compound & symmetry & system & theory & remark & result \\
\hline
Mo & - & substitutional Ta & r2SCAN & the same calculation in PBEsol missed its lab check & one third of the trace of the isotropic elastic dipole tensor, Tr(P)/3 (positive if the defect expands the lattice) 3.4 eV \\
B2 NiAl & Pm$\bar{3}$m & Ti substituting for Ni & r2SCAN & not checked against measurements & one third of the trace of the isotropic elastic dipole tensor, Tr(P)/3 (positive if the defect expands the lattice) 10.6 eV \\
Si & - & Ca at an interstitial site, in the lowest-energy configuration along its migration path & PBEsol & the same calculation in r2SCAN missed its lab check & isotropic elastic dipole in charge state +2 with the Fermi level at the VBM (positive for lattice expansion) 13.6 eV \\
Cu & Fm-3m & Nb on Cu's site & PBEsol & this method missed its lab check & one third of the trace of the isotropic elastic dipole tensor, Tr(P)/3 (positive if the defect expands the lattice) 8.1 eV \\
rock-salt ZrN & Fm-3m & Cr on Zr's site & r2SCAN & not checked against measurements & one third of the trace of the isotropic elastic dipole tensor, Tr(P)/3 (positive if the defect expands the lattice) -8.2 eV \\
cubic TaC & - & Al substituting for Ta & PBEsol & not checked against measurements & one third of the trace of the isotropic elastic dipole tensor, Tr(P)/3 (positive if the defect expands the lattice) -5.2 eV \\
Rh & Fm-3m & W on Rh's site & PBEsol & this method missed its lab check & one third of the trace of the isotropic elastic dipole tensor, Tr(P)/3 (positive if the defect expands the lattice) 3.6 eV \\
Ir & - & C at an interstitial site, in the lowest-energy configuration along its migration path & PBEsol & this method missed its lab check & one third of the trace of the isotropic elastic dipole tensor, Tr(P)/3 (positive if the defect expands the lattice) 19.3 eV \\
Co & Fm$\bar{3}$m & substitutional Ru & RPBE & this method missed its lab check & one third of the trace of the isotropic elastic dipole tensor, Tr(P)/3 (positive if the defect expands the lattice) 4.4 eV \\
zinc-blende SiGe & F-43m & interstitial Si, an ordered alloy, in its lowest form at each charge & DD-r²SCAN & not checked against measurements & isotropic elastic dipole in charge state +2 with the Fermi level at the VBM (positive for lattice expansion) 8.7 eV \\
3C-SiC & F-43m & Mg on Si's site, in its lowest form at each charge & DD-r²SCAN & not checked against measurements & isotropic elastic dipole in charge state -2 with the Fermi level at the VBM (positive for lattice expansion) 12.0 eV \\
rock-salt TiN & Fm-3m & Ga on Ti's site & RPBE & not checked against measurements & one third of the trace of the isotropic elastic dipole tensor, Tr(P)/3 (positive if the defect expands the lattice) 1.8 eV \\
C & Fd-3m & Si on C's site, in its lowest form at each charge & DD-r²SCAN & - & isotropic elastic dipole in charge state 0 (positive for lattice expansion) 26.1 eV \\
Ag & - & vacancy–Cu defect pair (V$_{\mathrm{Ag}}$–Cu$_{\mathrm{Ag}}$), in the lowest-energy configuration along its migration path & r2SCAN & a rival form or path lies close; the same calculation in PBEsol missed its lab check & one third of the trace of the isotropic elastic dipole tensor, Tr(P)/3 (positive if the defect expands the lattice) -7.2 eV \\
zinc-blende GaAs & F-43m & N on As's site, in its lowest form at each charge & HSE06 & - & isotropic elastic dipole in charge state 0 (positive for lattice expansion) -13.7 eV \\
B2 RuAl & Pm-3m & Ti on Al's site & r2SCAN & not checked against measurements & one third of the trace of the isotropic elastic dipole tensor, Tr(P)/3 (positive if the defect expands the lattice) 3.2 eV \\
Ni & - & substitutional Al & PBEsol & the same calculation in RPBE missed its lab check & one third of the trace of the isotropic elastic dipole tensor, Tr(P)/3 (positive if the defect expands the lattice) 2.7 eV \\
zincblende ZnS & F$\bar{4}$3m & N substituting for S, most stable configuration of each charge state & HSE06 & not checked against measurements & isotropic elastic dipole in charge state -1 with the Fermi level at the VBM (positive for lattice expansion) -9.3 eV \\
Pt & - & substitutional Y & RPBE & the same calculation in PBEsol missed its lab check & one third of the trace of the isotropic elastic dipole tensor, Tr(P)/3 (positive if the defect expands the lattice) 11.7 eV \\
fluorite-type NiSi$_2$ & - & Mn substituting for Ni & RPBE & not checked against measurements & one third of the trace of the isotropic elastic dipole tensor, Tr(P)/3 (positive if the defect expands the lattice) -4.5 eV \\
InP & - & Cl substituting for P, most stable configuration of each charge state & DD-r²SCAN & - & isotropic elastic dipole in charge state +2 with the Fermi level at the VBM (positive for lattice expansion) 6.7 eV \\
rocksalt TiC & Fm$\bar{3}$m & Pt substituting for Ti & PBEsol & not checked against measurements & one third of the trace of the isotropic elastic dipole tensor, Tr(P)/3 (positive if the defect expands the lattice) 1.9 eV \\
MgO & - & Pb substituting for Mg, most stable configuration of each charge state & r2SCAN & not checked against measurements & isotropic elastic dipole in charge state 0 (positive for lattice expansion) 21.2 eV \\
Al & - & substitutional In & r2SCAN & the same calculation in PBEsol missed its lab check & one third of the trace of the isotropic elastic dipole tensor, Tr(P)/3 (positive if the defect expands the lattice) 5.5 eV \\